Calculated properties

Task: estimate the r2SCAN on r2SCAN+rVV10 geometries result for P-doped γ-InSe (space group R3m), 6.25% P on the Se sublattice, 1.1×10²¹ cm⁻³ (3D bulk layered phase, charge-neutral ordered dopants, site bonded to 3 In, lower half of its layer along z, undoped r2SCAN+rVV10 cell, 3m dopant site, no spin-orbit) (remark: not checked against measurements; another form is close in energy, and other methods may prefer it).
Answer: εv − εF for the undoped host with a jellium background at matched hole concentration 0.462 eV

Q: What does rev-vdW-DF2 give for HCl dissociation (HCl* → Cl* + H*) on RuAl(100), Al terminated, at a Cl precoverage of 5.6 per nm² (periodic surface cell of 1.07 square nanometres) (remark: the search may have missed a lower arrangement of the layer)?
A: The d(Cl–H) at the transition state for the bond being cleaved is 1.42 Å, the imaginary frequency of the transition state (magnitude, rigid slab) is 331 cm⁻¹, the Bader charge on the adsorbate in the transition state (net) is -0.24 e and the E_ZPE(TS) − E_ZPE(IS) is -0.06 eV.

Task: estimate the r2SCAN result for Re (space group P63/mmc) (in tension along [2-1-10], other stresses relaxed) (remark: in r2SCAN the structure is unstable, or nearly so, even before it's strained; the structure may change to another form before the highest stress).
Answer: length of the most stretched Re–Re bond at 8.1% tensile strain 2.980 Å, length of the most stretched Re–Re bond at 8.8% tensile strain 2.998 Å, length of the most stretched Re–Re bond at 10% tensile strain 3.032 Å, length of the most stretched Re–Re bond at 12.5% tensile strain 3.101 Å, length of the most stretched Re–Re bond at 14.2% tensile strain 3.147 Å and length of the most stretched Re–Re bond at 15% tensile strain 3.170 Å

Q: What does PBEsol on r2SCAN geometries give for dissolved Bi in Nb (space group Im-3m) (remark: the same calculation in r2SCAN missed its lab check on differences between solutes)?
A: The Q_vac (equilibrium, from the most stable site) is 3.22 eV.